surface reaction RhCl(CO)_ads → RhCl_ads + CO_ads on Rh(111) with a N precoverage of 6.0 × 10¹⁴ atoms/cm², surface cell area 1.01 nm²; harmonic transition-state theory on r2SCAN+rVV10//rev-vdW-DF2 (remark: the same calculation in rev-vdW-DF2 missed its lab check on clean surfaces' barriers; the layer has a lower arrangement that the search missed; the barrier may be too high, as the path starts above the reactants' lowest state; the layer rearranges into a higher form than its reference, and a lower one may exist; the slab's lower magnetic state isn't used); log10 of the forward rate constant in s⁻¹ (200 °C) 5.5; log10 of the forward rate constant in s⁻¹ (300 °C) 6.6; log10 of the forward rate constant in s⁻¹ (400 °C) 7.5; log10 of the backward rate constant in s⁻¹ (300 °C, per site at unit coverages) 5.6
amorphous form of In2O3, O atom (bonded to 4 In; 2.67 Å from the defect) at an O vacancy holding two H (charge +2; as one H on metal and a hydroxyl; the missing O was bonded to 4 In; nearest metals In at 1.9 Å, In at 2.2 Å, In at 2.3 Å, In at 2.5 Å and In at 3.7 Å); r²SCAN (remark: not checked against measurements; a learned potential made the glass; without the cell's charged background, about 0.2 eV higher per unit of positive charge; with the core hole its sign may differ); initial-state O 1s binding-energy shift (relative to its element's mean in the defect-free film) 0.13 eV; initial-state O 1s binding-energy shift (relative to the same atom without the defect) 0.30 eV
gas-phase reaction W(NMe2)6 → W(NMe2)5 + NMe2; PBE0-D3(BJ) (remark: not checked against measurements); bond dissociation enthalpy at 298 K 222.7 kJ/mol; reaction entropy at 298 K and 1 bar 237 J/(mol K)
freestanding HfO2 membrane with (111) faces and 5 cation layers, derived from the polar oIII polymorph (Pca2_1), polar axis: c, surface substitution: one O by 2 F, substitutions per face: 4, cell area: 45 Å²; r2SCAN+rVV10 (remark: not checked against measurements); mean bond length of F bound to 1 cation (at the polarization's positive face) 1.88 Å; mean Bader charge of F bound to 1 cation (at the polarization's positive face) -0.65 e; mean bond length of F bound to 2 cations (at the polarization's positive face) 2.14 Å; mean Bader charge of F bound to 2 cations (at the polarization's positive face) -0.74 e; mean bond length of F bound to 3 cations (at the polarization's positive face) 2.25 Å; mean Bader charge of F bound to 3 cations (at the polarization's positive face) -0.79 e
one H2 molecule on free-standing graphene with a six-atom hole (one ring); RPBE-D3(0) on r2SCAN+rVV10 geometries (remark: r2SCAN+rVV10 missed its lab check on the few such cases measured; the molecule can also react with the sheet); adsorption energy (in its physisorption well, negative if bound) -0.064 eV
H/NiAl(110) with 4.3 H atoms nm⁻² adsorbed on the originally clean surface, 0.92 nm² surface cell; r2SCAN+rVV10 (remark: from a provisional projection); mean ICOHP of the intact back bonds to Al before the modification (surface Ni bonded to 1 H of the added atoms) -1.56 eV; mean ICOHP of the intact back bonds to Al after the modification (surface Ni bonded to 1 H of the added atoms) -1.44 eV
cubic Sc2O3 in Ia-3, point defect Al_Sc, lattice site of multiplicity 8 and Wyckoff letter a, bonded to 6 O, bond lengths averaging 2.12 Å; r2SCAN with HSE06 band edges; highest stable charge 1 e; lowest stable charge 0.00 e
Al3Ta in I4/mmm, (211) surface, outer planes as cut: Al/Al/Al/Ta at depths of 0.0/0.4/0.8/1.3 Å, axes: 3.8 × 3.8 × 8.6 Å; rev-vdW-DF2 (remark: not checked against measurements); work function 4.3 eV [lab value: Al3Ta (phase not stated): work function = 3 eV (1500 K, approximate)]
Cu_6 on clean ZrN(100), most stable structure located, not reacted with the substrate; RPBE (remark: the same calculation in r2SCAN+rVV10 missed its lab check); binding energy per atom against isolated adatoms (positive if bound) 0.55 eV; energy to detach one atom as an isolated adatom 0.91 eV; energy per atom relative to the bulk metal 0.69 eV; binding energy per atom against free atoms (positive if bound) 2.35 eV; energy to split into adsorbed clusters of 4 and 2 atoms 1.41 eV; energy to split into adsorbed clusters of 3 and 3 atoms 1.65 eV
half-Heusler MgAuSn, DFT-r2SCAN optimised crystal structure; r2SCAN + spin-orbit coupling; ballistic conductance per area (across the (001) plane) 0.582 ×10¹⁵ S/m²; ballistic conductance per area (across the (110) plane) 0.584 ×10¹⁵ S/m²; ballistic conductance per area (across the (111) plane) 0.611 ×10¹⁵ S/m²
Pt in Fm-3m, B trapped at a vacancy, B next to 5 Pt, including the vacancy's formation, B taken from B2H6 with release of H2; PBEsol on rescaled r2SCAN geometries (remark: not checked against measurements; run without spin, though r2SCAN would give the crystal moments); solution energy (without zero-point energy) 0.45 eV; solution energy (with zero-point energy from r2SCAN) 0.12 eV
amorphous In-Ga-Zn oxide (In:Ga:Zn = 5:1:3), In atom (neighbours O at 2.07, 2.18, 2.19, 2.29 and 2.47 Å; H at 1.83 Å; nearest metal Zn at 2.86 Å; 1.83 Å from the defect) at interstitial H (charge -1; as H on metal; nearest metals In at 1.8 Å, Zn at 1.9 Å, In at 2.3 Å, Ga at 2.5 Å and Zn at 3.4 Å); HSE06 on r2SCAN geometries (remark: such values missed their lab check, which had only other elements; a learned potential made the glass; usually not the lowest form at this charge); quadrupole coupling C_Q of ¹¹⁵In -304 MHz; field-gradient asymmetry η 0.02
wurtzite BeO in P63mc, Ti on Be's site; r²SCAN (remark: the spin is unsure); unpaired electrons (charge +2) 0.0; unpaired electrons (charge +1) 1; unpaired electrons (charge 0) 2; unpaired electrons (charge -1) 3; unpaired electrons (charge -4) 0.0; local moment on the Ti atom (charge +1, in its PAW sphere) 0.89 μB
AlSb in F-43m, point defect In_Al, neutral point defects, number density 1·10²⁰ cm⁻³; r2SCAN + T-matrix and Boltzmann transport (remark: this method missed its lab check); mean phonon-defect scattering rate (0.5 THz) 0.045 ns⁻¹; mean phonon-defect scattering rate (1 THz) 1.8 ns⁻¹; mean phonon-defect scattering rate (1.5 THz) 88 ns⁻¹; mean phonon-defect scattering rate (2 THz) 46 ns⁻¹; mean phonon-defect scattering rate (3 THz) 27 ns⁻¹
diamond cubic Si in Fd-3m, C on Si's site next to S on Si's site, charge +1, spin 1/2, about C3v symmetry, nucleus: Si with 4 Si at 2.36 Å, 7.19 Å from the atom with the most spin, mean of 3 alike; HSE (remark: sensitive to the k-mesh; the isotropic part lacks core polarization); isotropic ²⁹Si hyperfine coupling a -3.51 MHz; axial ²⁹Si hyperfine coupling b (A∥ = a + 2b) -0.76 MHz
the gas-phase reaction ZnCl(OSiH3) → ZnCl + OSiH3; ωB97M-V//PBE0-D3(BJ) (remark: not checked against measurements); bond dissociation enthalpy at 298 K 422.3 kJ/mol; Gibbs energy of reaction at 298 K and 1 bar 378 kJ/mol; Gibbs energy of reaction at 500 K and 1 bar 346 kJ/mol; Gibbs energy of reaction at 700 K and 1 bar 314 kJ/mol
m-ZrO2, point defect Hg_Zr, overall spin moment 0 μB when the defect charge is 0, 1 μB when it is -1, metastable arrangement when it is 0; HISS (remark: one charge is never the lowest (negative U); this method missed its lab check); transition level above valence band (0/-1) 1.29 eV; transition level below conduction band (0/-1) 4.85 eV
process MoOF2(g) + e⁻ → MoOF(g) + F⁺(g) + 2e⁻; PBE0-D3(BJ)//ωB97X-D3(BJ) (remark: not checked against measurements); thermochemical threshold energy at 0 K 22.87 eV
gaseous TaCl3(OEt), name: trichloro(ethoxo)tantalum; r2SCAN-D4//ωB97X-D3(BJ) (remark: not checked against measurements); vertical ionization energy 7.02 eV; adiabatic ionization energy 6.22 eV; vertical electron affinity 0.67 eV; adiabatic electron affinity 1.40 eV; anion vertical detachment energy 2.17 eV
two-atom system of uncharged Sr and Pb in free space, lowest-lying state found, central collision (b = 0), energy in the centre-of-mass frame; scalar-relativistic CCSD(T) (remark: not checked against measurements); distance of closest approach (at 300 eV) 0.989 Å; distance of closest approach (at 1000 eV) 0.734 Å; distance of closest approach (at 3000 eV) 0.532 Å
SnO2 (P42/mnm) with a substitutional phosphorus concentration of 1.7×10²¹ cm⁻³ (6.25% of the tin positions), periodically repeated neutral dopants, lattice constants fixed at the undoped r2SCAN values, no SOC; TASK on r2SCAN geometries (remark: not checked against measurements); number of free electrons per dopant 1
amorphous InGaZnO4 of low density (4.75 g/cm³), O atom (bonded to 2 Ga and 1 Zn at 1.81 to 1.99 Å), defect-free, quenched sample 6; r2SCAN with semicore states (remark: such values missed their lab check; a learned potential made the glass); quadrupole coupling C_Q of ¹⁷O 4.88 MHz
a Si dangling bond (backed by two Si and one O) near the interface of SiO2 on Si0.75Ge0.25(001) strained to Si, 0.8 Å into the Si0.75Ge0.25 from interface 2; HSE (remark: one site in one model; this method failed its lab check on Si and SiC); vertical level above valence band of Si0.75Ge0.25 (charge +1 to 0) 0.60 eV; relaxation energy after the vertical transition (charge +1 to 0) 0.29 eV; vertical level above valence band of Si0.75Ge0.25 (charge 0 to +1) -0.16 eV; relaxation energy after the vertical transition (charge 0 to +1) 0.47 eV; mass-weighted displacement ΔQ between the charge states (+1/0) 3.0 amu^½ Å
non-polar orthorhombic (Pbcn) HfO2 with Al on 6.25% of the cation sites and compensating vacancies on 1.56% of the O sites, with the dopants filling adjacent cation planes in turn, normal to the polar phase's c axis, Hf30Al2O63 supercell, zero stress; GGA-PBEsol (remark: not checked against measurements); shortest edge of the pseudocubic cell 4.885 Å; middle edge of the pseudocubic cell 5.174 Å; longest edge of the pseudocubic cell 5.686 Å